{"formula": "hydroxylated monoclinic HfO2(-111), with 2.3 terminal OH and 2.3 bridging OH per nm²", "case": "surface O atom (bonded to 3 Hf, and to Co of the adsorbate; 1.2 Å below the adsorbate-free surface's top heavy atom) beside the adsorbed product of the step Co(CO)3(NO) → Co(CO)2(NO)* + CO, coverage 0.76 per nm²", "xc": "HSE06 ΔSCF on r2SCAN+rVV10 geometries", "remark": "its lab check passed, but had no case like this; the product may have lower forms; less sure, as electrons probably drifted into a level that the hole pulls down", "core-level O 1s binding energy (from the vacuum level of the adsorbate-free surface, calibrated to one measured line) [eV]": 535.63, "core-level O 1s binding-energy shift (relative to the substrate's own line) [eV]": 0.43}
{"formula": "OH-terminated α-cristobalite SiO₂(101) bearing 4.9 single Si–OH groups per square nanometer", "case": "surface O atom (bonded to H and Si, and to Hf of the adsorbate; level with the adsorbate-free surface's top heavy atom) beside the adsorbed product of the step O-Hf(NEt2)3* + H2S → O-Hf(NEt2)2(SH)* + HNEt2 (earlier: Hf(NEt2)4 binds at O-H and loses NEt2 as HNEt2), coverage 0.61 per nm²", "xc": "PBEsol ΔSCF on r2SCAN+rVV10 geometries", "remark": "its lab check passed, but had no case like this; the product may have lower forms", "core-level O 1s binding energy (from the vacuum level of the adsorbate-free surface, calibrated to one measured line) [eV]": 538.74, "core-level O 1s binding-energy shift (relative to the substrate's own line) [eV]": 0.79}
{"formula": "clean α-Al₂O₃(0001) surface", "case": "surface O atom (bonded to 2 Al, and to W of the adsorbate; 0.2 Å above the adsorbate-free surface's top heavy atom) beside reacted WOCl4 (split into Cl2OW (on Al and O) and 2 × Cl (on Al)), coverage 0.73 per nm²", "xc": "PBEsol ΔSCF on r2SCAN+rVV10 geometries", "remark": "its lab check passed, but had no case like this; other products may be lower", "core-level O 1s binding energy (from the vacuum level of the adsorbate-free surface, calibrated to one measured line) [eV]": 536.96, "core-level O 1s binding-energy shift (relative to the substrate's own line) [eV]": 1.50}